Calculated properties

We ran r²SCAN on a Zn atom (bonded to 4 O; 3.87 Å from the defect) at interstitial H (charge -1; as a hydroxyl; nearest metals Ga at 2.4 Å, Zn at 2.4 Å, Zn at 2.7 Å, Zn at 3.1 Å and Zn at 3.2 Å) in amorphous Ga-Zn oxide (Ga:Zn = 1:1) (remark: such values missed their lab check; a learned potential made the glass; metals trap two of the electrons, and in HSE06 such forms are almost never as stable as charge +1; includes a lasting rearrangement of the glass; the sign means little, as η is near 1) and found that its C_Q (e²qQ/h) of ⁶⁷Zn is 11.2 MHz and its electric-field-gradient (EFG) asymmetry η is 0.99.
When O vacancy with added F near the amorphous SiO<sub>2</sub>/amorphous InGaZnO<sub>4</sub> interface (model 2) (d<sub>int</sub> = 5.7 Å (in a-SiO<sub>2</sub>, from interface #1)) is calculated with HSE06 (remark: one site in one model; not checked against measurements), the E<sub>bind</sub> of F (isolated-atom reference, positive = stable against loss of the atom), same charge +1 with and without the atom is 6.92 eV, the E<sub>bind</sub> of F (isolated-atom reference, positive = stable against loss of the atom), same charge 0 with and without the atom is 3.63 eV, the binding energy of F relative to a free F atom (positive if bound), Fermi level at the VBM of amorphous InGaZnO<sub>4</sub> is 4.00 eV, the energy released on binding a free F atom, with the Fermi level at mid-gap of amorphous InGaZnO<sub>4</sub> is 5.31 eV and the energy gain on capture of a free F atom (positive if bound), Fermi level at the a-InGaZnO<sub>4</sub> conduction band minimum is 4.67 eV.
When gaseous Sc(SiH3)3 (name: tris(silyl)scandium) is calculated with ωB97X-D3(BJ), the distance from central Sc to ligand Si is 2.697 Å, the minimum bond angle θ(Si–Sc–Si) is 119 ° and the largest Si–Sc–Si bond angle is 121 °.
When a single GeS sheet adopting the SnS crystal structure (at +4% strain along the armchair axis with the other axis held, uniform polarization reversal at fixed lattice, s is the path length over all atoms) is calculated with r2SCAN+rVV10 (remark: not checked against measurements), the off-centre displacement of the metal atoms along the armchair axis at s = 0.22 Å is 0.69 Å, the off-centre displacement of the metal atoms along the armchair axis at s = 0.49 Å is 0.53 Å, the off-centre displacement of the metal atoms along the armchair axis at s = 0.82 Å is 0.29 Å, the off-centre displacement of the metal atoms along the armchair axis at s = 1.38 Å is 0.02 Å and the off-centre displacement of the metal atoms along the armchair axis at s = 1.79 Å is 0.00 Å.
We ran r²SCAN on the Σ9 (114)[1-10] symmetric tilt grain boundary in CsCl-type NiAl (remark: not checked against measurements) and found that its grain boundary energy (γ<sub>gb</sub>) is 1.108 J/m2 and its excess volume per unit area is 0.34 Å.
When the etch step *Hf + *OH + HCl(g) + H2O(g) → *Hf-Cl + H2O(g) + H2O(g) (HCl turning OH into H2O, with H2O as the proton's relay) on amorphous HfO<sub>2</sub> with a surface OH concentration of 6.7 × 10¹⁴ cm⁻² (cell area 1.19 nm²) is calculated with rev-vdW-DF2//r2SCAN+rVV10 (remark: not checked against measurements; one patch of a glass that a learned potential made), the total co-adsorption energy of the two molecules in the initial state, negative for binding is -1.08 eV, the energy of the separated products relative to the separated reactants is -0.51 eV, the ΔE (separated reactants → separated products, best site) is -0.64 eV, the ΔE from separated reactants to adsorbed products, prior to desorption is -1.63 eV and the desorption energy (E<sub>des</sub>) of both product molecules is 1.12 eV.
We ran transition-state theory on r2SCAN on r2SCAN+rVV10 geometries on one NH3 molecule in borophosphosilicate glass with three B and two P to 14 Si (modelled as Si28B6P4O75) (remark: not checked against measurements; the glass is a bond-switching model; may hold only below about 10^-1 Pa; uncertain by an order of magnitude or more; a real film may be far more permeable; in some cells a lower path may be missing, or the barrier is only a lower bound for its path) and found that its base-10 logarithm of the dilute-gas permeability P in mol/(m s Pa) at 25 °C, median across 5 cells is -27.2.
When Hf-doped rutile TiO<sub>2</sub> (1 Hf replacing Ti in 8 formula units) ((001)-oriented film under -2% epitaxial strain, C2/m symmetry, axes of the ideal rutile cell, a ≤ b) is calculated with r2SCAN+rVV10 (remark: this method missed its lab check; r2SCAN+rVV10 missed a lab check of how strain shifts anatase's soft mode; undoped rutile TiO2 comes out much too soft), the soft-mode frequency along the a axis is 50 cm⁻¹, the frequency of the b-polarised soft phonon is 50 cm⁻¹, the soft-mode frequency along the c axis is 50 cm⁻¹, the soft-mode fraction of the ionic dielectric tensor component ε<sub>ion</sub>,aa is 0.39, the soft-mode dielectric strength normalised to the sum over all polar phonons (E ∥ b) is 0.39 and the fraction of the c-axis ionic permittivity due to the soft mode is 0.12.
We ran scalar-relativistic r2SCAN on an isolated system of one neutral selenium atom and one neutral antimony atom (lowest state found, positive when the dipole vector (− to +) points toward Sb) and found that its dipole at 0.7 Å internuclear separation is -1.98 D, its dipole at 0.8 Å internuclear separation is -2.02 D, its dipole at 0.9 Å internuclear separation is -1.39 D, its dipole at 1 Å internuclear separation is -1.08 D, its dipole at 1.1 Å internuclear separation is -0.97 D and its dipole at 1.2 Å internuclear separation is -0.94 D.
When the gas-phase reaction Ge(OiPr)4 → GeH(OiPr)3 + Me2CO is calculated with transition-state theory on PBE0-D3(BJ) (remark: not checked against measurements), the log10 k<sub>uni</sub> (s⁻¹) in the high-pressure limit at 200 °C is -12.8, the log10 k<sub>uni</sub> (s⁻¹) in the high-pressure limit at 300 °C is -8.2 and the log10 k<sub>uni</sub> (s⁻¹) in the high-pressure limit at 400 °C is -5.0.
We ran r²SCAN on a Ga atom (bonded to 5 O; to 6 O without the defect; 3.88 Å from the defect) at interstitial H (charge -1; as H on metal; nearest metals In at 1.8 Å, Zn at 2.0 Å, In at 2.8 Å, Ga at 2.9 Å and Zn at 3.2 Å) in amorphous 1:3:2 indium-gallium-zinc oxide (remark: not checked against measurements; a learned potential made the glass; usually not the lowest form at this charge; without the cell's charged background, about 0.2 eV higher per unit of positive charge; with the core hole its sign may differ) and found that its initial-state Ga 1s core-level binding energy shift relative to the Ga average in the defect-free film is -0.45 eV and its initial-state gallium 1s core-electron binding energy minus that of the same atom without the defect is 0.00 eV.
When Ga on Hf's site in 1T-HfS2 [P-3m1] is calculated with DD-RSH-CAM (remark: this method missed its lab check), the (+/-) level relative to the valence band maximum is 0.34 eV and the (+/-) level's depth below the conduction band minimum is 1.71 eV.
When a vacancy of O in Si2N2O [Cmc21] (net spin 0 μB at charge +2 and 1 μB at charge +1) is calculated with r²SCAN (remark: one charge is never the lowest (negative U); such barriers missed their lab check, and real ones can be far lower), the Marcus electron-capture barrier, q = +2 is 0.98 eV, the classical barrier for hole capture at charge state +1 (configuration-coordinate diagram) is 0.15 eV and the ΔE<sub>b</sub> for h⁺ capture (Marcus), initial charge state +1 is 0.15 eV.
We ran CCSD(T)//ωB97X-D3(BJ) on the gas-phase dissociative ionization e⁻ + TeMe(CF3) → TeMe⁺ + CF3 + 2 e⁻ (remark: not checked against measurements) and found that its 0 K thermochemical threshold energy is 10.57 eV.
We ran r2SCAN-D4//PBE0-D3(BJ) on the gas-phase reaction TeH(SMe) → Te + MeSH (remark: not checked against measurements; the saddle lies below the separated products; the products need a change of spin) and found that its ΔH^‡(298 K), single step is 111.8 kJ/mol.
We ran PBEsol on Ruddlesden-Popper Sr3Ti2O7 with 2 Zr for Ti in 2 formula units (lowest arrangement found, stress-free, space group P21, the ideal Ruddlesden-Popper cell's axes a ≤ b) (remark: the same calculation in r2SCAN+rVV10 missed its lab check; functionals disagree on whether it's polar) and found that its soft-mode frequency along the a axis is 59 cm⁻¹, its frequency of the b-polarised soft phonon is 59 cm⁻¹, its soft-mode frequency along the c axis is 140 cm⁻¹, its soft-mode fraction of the ionic dielectric tensor component ε<sub>ion</sub>,aa is 0.17, its soft-mode dielectric strength normalised to the sum over all polar phonons (E ∥ b) is 0.17 and its fraction of the c-axis ionic permittivity due to the soft mode is 0.11.
We ran ωB97M-V/SMD//B3LYP-D4 with no outer waters on the reaction [In(H<sub>2</sub>O)<sub>6</sub>]³⁺ + S<sub>2</sub>O<sub>3</sub>²⁻ ⇌ [In(S<sub>2</sub>O<sub>3</sub>)(H<sub>2</sub>O)<sub>5</sub>]⁺ + H<sub>2</sub>O in aqueous solution (ligand, in any protonation state: thiosulfate) (remark: this method missed its lab check; the method's mean absolute error on like measurements is 8.1 log units) and found that its log K for binding at 25 °C is 17.9 and its standard reaction Gibbs energy at 25 °C is -102.2 kJ/mol.
We ran r2SCAN ΔSCF on r2SCAN+rVV10 geometries on a C atom (bonded to 2 N, and to 3 Mo of the surface) of intact adsorbed 1,3-dimethylimidazol-2-ylidene on bare Mo(110) surface (adsorbed at a surface density of 0.89 × 10¹⁴ per cm²) (remark: its lab check passed, but had no case like this) and found that its binding energy E<sub>b</sub> of the carbon 1s level with respect to the Fermi energy after calibration to one experimental line is 284.78 eV.
When C on Si's site next to C on Si's site in β-Si3N4 [P63/m] (charge -2, Cs symmetry, local vibrational mode: the highest of 3 found about its light atoms, shared by the defect's C and C) is calculated with PBEsol at r2SCAN's lattice (remark: further local modes may be missing), the ω<sub>harm</sub> (84-site cell, 1 k-point) is 1217 cm⁻¹.
We ran LDA on the rutile phase of TiO<sub>2</sub> ((100) film clamped to the lattice of IrO2, space group Pnn2, the ideal rutile cell's axes, single domain at 0 K and fixed strain) (remark: the same calculation in r2SCAN+rVV10 missed its lab check; the cell is polar, so this may be a frozen ferroelectric's response; undoped rutile TiO2 comes out much too soft) and found that its mean static relative permittivity is 67.5, its zero-frequency dielectric constant for E ⊥ film plane is 79.9, its zero-frequency relative permittivity along a is 79.9, its zero-frequency dielectric constant for E ∥ b is 75.7 and its c-axis static κ is 47.0.
When an N atom (in C6H19AlN3; bonded to 2 C and Al) of reacted Al(NMe2)3 (turned into C6H19AlN3 (with H from the slab, on O)) on α-cristobalite SiO<sub>2</sub>(101) with 4.9 Q³ silanols/nm² (adsorbed at a surface density of 0.61 × 10¹⁴ per cm²) is calculated with HSE06 ΔSCF on r2SCAN+rVV10 geometries (remark: its lab check passed, but had no case like this; other products may be lower), the N 1s core-level binding energy (CLBE, from the surface's pre-adsorption vacuum level, aligned to one measured peak) is 403.28 eV.
We ran r²SCAN on an O atom (bonded to 1 In, 1 Ga and 1 Zn; 3.11 Å from the defect) at an O vacancy holding one H (charge -1; as H on metal; the missing O was bonded to 1 In and 2 Zn; nearest metals Zn at 1.8 Å, In at 2.1 Å, Zn at 2.8 Å, Zn at 2.8 Å and Zn at 3.0 Å) in amorphous In-Ga-Zn oxide (In:Ga:Zn = 1:3:6) (remark: not checked against measurements; a learned potential made the glass; it may ionize in a larger cell; metals trap two of the electrons, and in HSE06 such forms are almost never as stable as charge +1; without the cell's charged background, about 0.2 eV higher per unit of positive charge; with the core hole its sign may differ) and found that its initial-state O 1s core-level binding energy shift relative to the O average in the defect-free film is -0.18 eV and its initial-state oxygen 1s core-electron binding energy minus that of the same atom without the defect is -0.09 eV.
When Mn segregant at the coincidence interface between Cu(111) and β-Si<sub>3</sub>N<sub>4</sub>(0001) (0.50 nm² of interface per solute atom, surface cell ratio 9:1, relative rotation 0°, residual Si<sub>3</sub>N<sub>4</sub> strain -0.3% / -0.3%) is calculated with RPBE (remark: the same calculation in r2SCAN missed its lab check; an idealized interface, with no sites tried inside the Si3N4; the conductor would break within itself first; the fracture surfaces are metastable), the effect of solute on work of separation, per solute atom, Rice-Wang (positive = cohesion-enhancing, negative = embrittling), Cu-side fracture surface carrying the solute is 0.56 eV.
When the formation of RuH(CH<sub>3</sub>)(CO)<sub>4</sub> from Ru(CO)<sub>4</sub> and CH<sub>4</sub> by gas-phase oxidative addition is calculated with r2SCAN-D4//ωB97X-D3(BJ) (remark: the same calculation in ωB97M-V missed its lab check on transition metals' reaction enthalpies), the reaction enthalpy ΔH<sub>r</sub> (298 K) is -20.4 kJ/mol.
When tetrakis(dimethylamido)hafnium adsorbed on a full inhibitor layer of (dimethylamino)trimethylsilane (bound by SiMe3(NMe2) + H* → SiC3H9* + C2H7N; 2.7 per nm²) on a-Al<sub>2</sub>O<sub>3</sub> with an OH site density of 7.2 sites/nm² (A = 1.11 nm², P = 10 Pa) is calculated with transition-state theory on optB88-vdW//r2SCAN+rVV10 (remark: not checked against measurements; one patch of a glass that a learned potential made; the slab has a lower form; with estimated vibrations), the log10 of the fractional coverage of physisorbed or chemisorbed intact molecules in equilibrium with the gas at 250 °C, not counting reactions is -5.9.
We ran r²SCAN on GaAs (F-43m) with 6.25% of the Ga atoms replaced by Zn (1.4×10²¹ cm⁻³) (neutral dopants arranged periodically, cell fixed to the undoped r2SCAN cell) (remark: not checked against measurements) and found that its change in the hole Fermi energy due to spin-orbit coupling (measured down from the valence band edge, rigid-band undoped host, same hole count) is 0.102 eV.
We ran r2SCAN+rVV10 on HfO<sub>2</sub> in the tetragonal P42/nmc structure with Sr replacing 3.12% of the cations, charge-balanced by vacancies on 1.56% of the O sites (on a (111) polar-phase template at +1% epitaxial strain, in its own energetically favored orientation, one Hf<sub>31</sub>SrO<sub>63</sub> quasirandom configuration) (remark: the tetragonal cell is distorted, and is tetragonal only on average) and found that its V per cation is 33.52 Å3 and its average biaxial film stress σ<sub>f</sub> (compressive negative) is 1.0 GPa.
When the reaction Mo(MeCp)(CO)2(NO) → O* + C8H7MoNO2* (Mo(MeCp)(CO)2(NO) = dicarbonyl(methylcyclopentadienyl)(nitrosyl)molybdenum) at a full inhibitor layer of bis(dimethylamino)dimethylsilane (bound by SiMe2(NMe2)2 → SiC4H12N* + C2H6N*; 1.3 per nm²), less one molecule per cell, on pristine W(110) (A = 1.48 nm², P = 10 Pa) is calculated with transition-state theory on rev-vdW-DF2//r2SCAN+rVV10 (remark: not checked against measurements; an upper limit; with estimated vibrations), the log10 γ (γ = reaction probability per collision) at 250 °C is 0.0.
When the gas-phase electron-impact dissociative ionization IrClBr<sub>3</sub> + e⁻ → Cl⁺ + IrBr<sub>3</sub> + 2e⁻ is calculated with PBE0-D3(BJ)//ωB97X-D3(BJ) (remark: not checked against measurements; a ground state's spin is unsure), the 0 K thermochemical threshold energy is 15.30 eV.
We ran a collision-limit estimate on r2SCAN-D4//PBE0-D3(BJ) on the gas-phase reaction Ta(SiH3)F4 → Ta(SiH3)F3 + F (remark: not checked against measurements) and found that its log10(k∞,max/s⁻¹) at 200 °C is -46.4, its log10(k∞,max/s⁻¹) at 300 °C is -35.2 and its log10(k∞,max/s⁻¹) at 400 °C is -27.3.
We ran r2SCAN+rVV10//rev-vdW-DF2 on the formation of Mo(NH<sub>2</sub>)* and O* from MoO(NH<sub>2</sub>)* on the Mo/N-terminated β-Mo<sub>2</sub>N(001) slab (remark: the same calculation in rev-vdW-DF2 missed its lab check) and found that its E<sub>TS</sub> − E<sub>IS</sub>, with the adsorbed reactant as initial state is 1.83 eV.
When a free-standing (111) slab of monoclinic (P21/c) ZrO<sub>2</sub> with 5 cation layers (adsorbate density 3 HCl/49 Å² on each face) is calculated with r2SCAN+rVV10 (remark: not checked against measurements), the average Bader charge on the cations of cation plane 1, counting inwards from the surface (mean of the two sides) is 2.64 e, the average Bader charge on the cations of cation plane 2, counting inwards from the surface (mean of the two sides) is 2.67 e and the average Bader charge on the cations of cation plane 3, counting inwards from the surface (mean of the two sides) is 2.67 e.